Computed values

Crystal	Symmetry	Case	Functional	Density of states within about 0.2 eV of the Fermi level [states/eV per atom]
ScPt2Si2	No. 139	in the TbPt2Si2 lattice	optB86b-vdW+U+SOC	0.646
hexagonal ScCuPb	P6<sub>3</sub>mc	-	r²SCAN	0.185